According to DFT (PBEsol), Ir1 Ni5 Rh2 [I4/mmm, no. 139] has an average DOS within approximately ±0.4 eV of the Fermi level of 1.650 states/eV per atom, a spin polarization P close to the Fermi level of -17.77 % and a max. atomic spin moment m_s of 0.750 Bohr magnetons.
According to BEEF-vdW, Mg1 N6 Ti5 [C2/m, no. 12] has an average DOS within approximately ±0.4 eV of the Fermi level of 0.329 states/eV per atom.
According to DFT (r2SCAN), the neutral Zr(Zn) defect in Ru1 Zn3 Zr2 [R-3m, no. 166] (24 atoms per supercell) has an average DOS within approximately ±0.4 eV of the Fermi level of 0.788 states/eV per atom.
According to DFT (PBEsol), Fe1 Pt5 [C2/m, no. 12] has an average DOS within approximately ±0.4 eV of the Fermi level of 1.022 states/eV per atom and a max. atomic spin moment m_s of 3.179 Bohr magnetons.
According to hybrid DFT (HSE06), Cu3 Sb1 Se4 [Pmn2₁, no. 31] has an average DOS within approximately ±0.4 eV of the Fermi level of 0.087 states/eV per atom.
According to rev-vdW-DF2, tantalum nitride [P-62m, no. 189] has an average DOS within approximately ±0.4 eV of the Fermi level of 0.110 states/eV per atom.
According to DFT (PBEsol), Ga substituting for Si (next to 6 Ti and 3 Zr) in ZrTiSi [P31m] (1 in 9) has an average DOS within approximately ±0.4 eV of the Fermi level of 0.865 states/eV per atom.
At the hybrid DFT (HSE06) level, the neutral Mg(Co) defect in C1 Co1 Mg1 Ni2 [P4/mmm, no. 123] (30 atoms per supercell) shows an average DOS within approximately ±0.4 eV of the Fermi level of 0.293 states/eV per atom.
According to DFT (PBEsol), SrMgRh2Ge2 [P4mm] has an average DOS within approximately ±0.4 eV of the Fermi level of 0.405 states/eV per atom.
According to r2SCAN+SOC, the Ti(Al) defect (site 1 of 3) in Al5 W1 [P6₃22, no. 182] (substituted fraction x = 1/40) has an average DOS within approximately ±0.4 eV of the Fermi level of 0.220 states/eV per atom.
At the DFT (PBEsol) level, Al5 Fe4 Ga1 [P4/mmm, no. 123] shows an average DOS within approximately ±0.4 eV of the Fermi level of 0.831 states/eV per atom, a spin polarization P close to the Fermi level of -35.41 % and a max. atomic spin moment m_s of 0.765 Bohr magnetons.
According to optB88-vdW, HfTiFeIr [F-43m] has an average DOS within approximately ±0.4 eV of the Fermi level of 0.677 states/eV per atom, a spin polarization P close to the Fermi level of 39.13 % and a max. atomic spin moment m_s of 1.212 Bohr magnetons.